Computed values

* InGaZnO$_{4}$ with an amorphous structure, In atom (bonded to 6 O; 3.93 Å from the defect) at an O vacancy (charge 0; the missing O was bonded to 1 In and 3 Zn; nearest metals In at 1.5 Å, Zn at 2.0 Å, Zn at 2.1 Å, Zn at 2.2 Å and Ga at 3.9 Å): LAK on r2SCAN geometries (remark: such values missed their lab check, which had only other elements; a learned potential made the glass) ¹¹⁵In quadrupolar coupling constant C_Q -112 MHz